scalar-relativistic r²SCAN predicts that an isolated pair of neutral Zn and Hg atoms (lowest electronic state found, spin-unrestricted) has an expectation value of S² (0.35 Å apart) of 2.02, an expectation value of S² (0.4 Å apart) of 2.03, an expectation value of S² (0.45 Å apart) of 2.02, an expectation value of S² (0.5 Å apart) of 2.01, an expectation value of S² (0.6 Å apart) of 2.01 and an expectation value of S² (0.7 Å apart) of 2.01. transition-state theory on HSE06-D3(BJ)//r²SCAN+rVV10 gives the reaction O-H* + O-SiCl3* → (O)2SiCl2* + HCl (later ligand exchange; following O-H* + SiCl4 → O-SiCl3* + HCl; the grafted Si is bonded to one O of the surface) on non-crystalline SiO2 with 4.1 surface OH per nm² (1.45 nm² cell) (remark: r2SCAN+rVV10 missed its lab check on barriers; one patch of a glass that a learned potential made) a log10 of the rate constant of crossing the barrier in s⁻¹ (100 °C) of -3.7, a log10 of the rate constant of crossing the barrier in s⁻¹ (200 °C) of -0.6, a log10 of the rate constant of crossing the barrier in s⁻¹ (300 °C) of 1.4 and a log10 of the rate constant of crossing the barrier in s⁻¹ (400 °C) of 2.9. one-shot HSE06 on r²SCAN+rVV10 orbitals and geometries predicts that a free-standing (001) film of 6 cation layers cut from polar orthorhombic (Pca21) HfO2 (polar axis c, with 2 H2O taken up on each face and 1 × (H⁺ taken off on the positive face and H⁺ added on the negative face) per 26 Å² cell) (remark: this method missed its lab check; sensitive to the arrangement of H; the k-mesh can miss a band edge) has an ionisation energy (from the bulk band edge, polarization's positive face) of 6.85 eV and an ionisation energy (from the bulk band edge, polarization's negative face) of 6.09 eV. r²SCAN+rVV10 gives MeSH adsorbed on 4H-SiC(0001), with one OH on each top Si atom (coverage 1.02 per nm², intact) (remark: an idealized termination) a deformation energy of the surface of 0.10 eV, a deformation energy of the adsorbate of 0.00 eV, an interaction energy of the deformed adsorbate and surface of -0.41 eV, a nonlocal dispersion term of the adsorption energy of -0.17 eV, a zero-point energy change on adsorption of 0.03 eV and a highest harmonic wavenumber of the adsorbate of 3147 cm-1. PBE0-D3(BJ) predicts that gaseous RuF5 has an energy of the broken-symmetry doublet relative to the quartet of 58.3 kJ/mol. HSE06 predicts that O vacancy decorated with 2 F atoms near the amorphous SiO2/amorphous InGaZnO4 interface (0.7 Å into the amorphous InGaZnO4 from interface 2) (remark: one site in one model) has a net spin moment (charge state 0) of 0.00 μB. r2SCAN gives lithium metaniobate in R3c, no. 161 (LiNbO3-type structure, in compression along [0001], other stresses relaxed) (remark: past the first instability in r2SCAN) a distance between the Nb-O neighbours that the load stretches most (at 27% compressive strain) of 2.124 Å, a distance between the Nb-O neighbours that the load stretches most (at 28% compressive strain) of 2.141 Å, a distance between the Nb-O neighbours that the load stretches most (at 28.5% compressive strain) of 2.154 Å, a distance between the Nb-O neighbours that the load stretches most (at 29% compressive strain) of 2.165 Å, a distance between the Nb-O neighbours that the load stretches most (at 29.5% compressive strain) of 2.180 Å and a distance between the Nb-O neighbours that the load stretches most (at 30% compressive strain) of 2.192 Å. r²SCAN molecular dynamics gives one impact of a neutral 25 eV He atom on pristine W(100) (incident along the normal, on a line that passes 1.36 Å from W at the top and 1.23 Å from W 1.5 Å below the top, slab at 0 K, depths below the host's highest atom, negative above it) (remark: the slab is thin for this impact; one trajectory, not a mean) a depth of the projectile (at 12.2 fs) of 0.64 Å, a depth of the projectile (at 14.7 fs) of 1.18 Å, a depth of the projectile (at 19.1 fs) of 1.86 Å, a depth of the projectile (at 27.4 fs) of 3.91 Å, a depth of the projectile (at 42.1 fs) of 7.72 Å and a depth of the projectile (at 54.6 fs) of 10.87 Å. r²SCAN+rVV10 with PBEsol's Born charges and ε∞ predicts that perovskite-structured SrZrO3 ((001) film at 0% biaxial strain, space group Pnma, pseudocubic axes a ≤ b, single domain at 0 K and fixed strain) (remark: not checked against measurements) has a mean static permittivity of 34.6, a static permittivity normal to the film of 33.5, a static permittivity along a of 33.2, a static permittivity along b of 37.0 and a static permittivity along c of 33.5. rev-vdW-DF2 with spin-orbit coupling predicts that 3L-WSe2 with the stacking sequence AbA CaC AcA (sites lettered from the bottom, anions in capitals) (remark: not checked against measurements) has a mean electrostatic potential at layer 2's atoms minus layer 1's (from the bottom) of 60.2 mV and a mean electrostatic potential at layer 3's atoms minus layer 2's (from the bottom) of -8.8 mV. rev-vdW-DF2 gives an ordered monolayer of the sulfonic acid C6H6O3S (R-SO3H → RSO3* + H*, R = phenyl, H* on a surface anion) on (001) face of bare monoclinic WO3 (1.84 molecules per nm², 1 per cell) (remark: this kind of calculation missed its lab check; such changes were mostly too negative; protons moved, so the layer isn't quite the equation's product) a change in work function on coating (the step in the vacuum level, with no band bending) of -1.44 eV. r²SCAN+rVV10 predicts that a single Au adatom on free-standing monolayer h-BN with one B monovacancy under 6% biaxial tensile strain (remark: this method missed its lab check) has a binding energy (at its deepest site, against the free atom, positive if bound) of 4.55 eV, an energy relative to the free atom (at the transition state for passing through) of -4.12 eV, an energy relative to bulk Au (at its deepest site) of -0.74 eV, an energy relative to bulk Au (at the transition state for passing through) of -0.31 eV, an energy relative to an adatom on the pristine sheet (at its deepest site) of -3.88 eV and an energy relative to an adatom on the pristine sheet (at the transition state for passing through) of -3.45 eV. r2SCAN predicts that a rhenium-for-silicon substitution in GeSi3 in P-4m2, no. 115 (an ordered alloy, on the 1c site with 4 Si neighbours at a mean 2.36 Å) (remark: may be far off, from a poor partition) has a Bader charge of the Re atom (defect charge 0) of -1.10 e and a Bader charge of the Re atom (defect charge -1) of -1.25 e. r2SCAN gives an O atom (bonded to 2 Ga and 1 Zn; 3.47 Å from the defect) at an O vacancy holding two H (charge 0; as two H on metals; the missing O was bonded to 1 In and 3 Zn; nearest metals Zn at 1.9 Å, Zn at 2.1 Å, In at 2.1 Å, Zn at 2.8 Å and Zn at 3.3 Å) in non-crystalline In–Ga–Zn oxide with [In]:[Ga]:[Zn] = 3:1:1 (remark: such values missed their lab check; a learned potential made the glass) a quadrupole coupling C_Q of ¹⁷O of 4.36 MHz and a field-gradient asymmetry η of 0.38. HSE06 predicts that the chromium-boron pair (Cr(i)–B(Si)) in elemental silicon (charge 0, spin 5/2, about C3v symmetry, nucleus: Si with 4 Si at 2.34 to 2.46 Å and 1 Cr at 2.48 Å, 2.48 Å from the atom with the most spin, mean of 3 alike) (remark: the isotropic part lacks core polarization) has an isotropic ²⁹Si hyperfine coupling a of 7.60 MHz and an axial ²⁹Si hyperfine coupling b (A∥ = a + 2b) of -0.87 MHz. DD-PBE0 on HSE06 geometries predicts that a gallium-on-nitrogen antisite in gallium mononitride (charge +3, spin 1/2, about Cs symmetry, nucleus: Ga with 4 N at 1.92 to 1.96 Å, 4.63 Å from the atom with the most spin, mean of 2 alike) (remark: this charge is never the stable one; the isotropic part lacks core polarization) has an isotropic ⁶⁹Ga hyperfine coupling a of 24.1 MHz and an axial ⁶⁹Ga hyperfine coupling b (A∥ = a + 2b) of 4.09 MHz.